Simulation summary

TlBiO2 (thallium bismuth oxide) [C2/c]
functional: r2SCAN+rVV10
modulus of rigidity: 15 GPa
Young's modulus: 37 GPa

CsCaThCl7 (cesium calcium thorium chloride) [Cmcm]
functional: r2SCAN+rVV10
formation energy from the elements: -2.60 eV atom⁻¹

Zr2IBr3 [P-6m2]
functional: HSE06
calculated band-gap energy: 0.77 eV

Ni2GaSi3 (nickel gallium silicide) [P-4m2]
functional: r2SCAN
bulk modulus B: 163 GPa

LiMnTiCl6 (lithium manganese titanium chloride) [P312]
functional: r2SCAN+U+rVV10
calculated band-gap energy: 1.79 eV

ZrCuSiAs-type ZnLaAsO [P4/nmm]
functional: r2SCAN+rVV10
modulus of rigidity: 45 GPa
Young's modulus: 113 GPa

BaAg2C4 (barium silver carbide) [P6/mmm]
functional: r2SCAN+rVV10
magnetic moment per atom: 0.00 Bohr magnetons per atom

Mn-Bi compound Mn3Bi2 [Ibam]
functional: PBE with spin-orbit coupling, self-consistent
self-consistent PBE magnetocrystalline anisotropy constant K: 3.21 MJ/m³
magnetic anisotropy energy (MAE) per magnetic atom from self-consistent PBE calculations: 0.774 meV

Eu-Ga-Al compound EuGa2Al2 [I4/mmm]
functional: r2SCAN
average volume per atom: 20.0 Å³ per atom

Li2CaBeN2 (lithium calcium beryllium nitride) [Pnnm]
functional: AFQMC on cohesion (with the RPA's size correction)
AFQMC atomization energy per atom: 3.88 eV atom⁻¹
fraction of the cohesive energy due to electron correlation: 41 %

ZnMn2O4 (zinc manganese oxide) [Fddd]
functional: r2SCAN+U+rVV10
largest atomic magnetic moment: 3.32 μB
saturation magnetization: 0.00 T
E(lowest non-FM order) − E(FM): -45.7 meV per magnetic atom

NiAcF6 [C2/m]
functional: r2SCAN+U
remark: the magnetic order is undecided
magnetic moment per atom: 0.12 Bohr magnetons per atom

Ti-Mn-Bi compound Ti4MnBi2 [I4/mcm]
functional: r2SCAN+rVV10
formation energy from the elements: -0.31 eV atom⁻¹

Li4Fe3VO8 [Cmm2]
functional: r2SCAN+U
largest atomic magnetic moment: 3.95 μB
saturation magnetization: 0.00 T
E(lowest non-FM order) − E(FM): -149 meV per magnetic atom

β-ThCl4
functional: r2SCAN
bulk modulus B: 36 GPa

Hf2VO6 [Fdd2]
functional: PBE
largest atomic magnetic moment: 0.79 μB
saturation magnetization: 0.10 T
Fermi-level spin polarization magnitude: 100 %
E(lowest non-FM order) − E(FM): 5 meV per magnetic atom

defect chalcopyrite Ga2HgTe4 [I-4]
functional: DD-r2SCANH with spin-orbit coupling
calculated band-gap energy: 1.33 eV

AuNaCO3 [C2/c]
functional: r2SCAN
magnetic moment per atom: 0.00 Bohr magnetons per atom

BaBe2B2O6 [Fddd]
functional: DD-RSH-CAM with spin-orbit coupling
calculated band-gap energy: 9.68 eV

Zr-Ir-Cu compound ZrIr2Cu [I4/mmm]
functional: r2SCAN
average volume per atom: 15.3 Å³ per atom

Mg-Pd-Cu-Au compound MgPdCuAu [I-4m2]
functional: r2SCAN
formation energy from the elements: -0.41 eV atom⁻¹

VSiO4 [I41/amd]
functional: r2SCAN
magnetic moment per atom: 0.00 Bohr magnetons per atom

Cs-Ag-Bi compound Cs3Ag3Bi2 [R-3m]
functional: TASK
calculated energy difference ΔE_g between the smallest direct and fundamental band gaps in TASK: 0.36 eV

Li2CuMn3O8 (lithium copper manganese oxide) [C2/m]
functional: PBE
formation energy from the elements: -1.66 eV atom⁻¹